| formula | system | method | remark | result |
|---|---|---|---|---|
| α-gallium oxide | substitutional Y on the Ga site (YGa), chemical potentials referenced to the elemental phases | rev-vdW-DF2 with HSE06 band edges | not checked against measurements | formation energy with the Fermi level at midgap -2.95 eV; stable charge state q at midgap EF 0.00 e |
| [Ni(C4H5NO4)(H2O)3](aq) | octahedral, triplet, ligand bound by 1 amine N and 2 carboxyl O; ligand, in any protonation state: iminodiacetate | B3LYP-D4/C-PCM with no outer waters | - | highest harmonic frequency 3826 1/cm |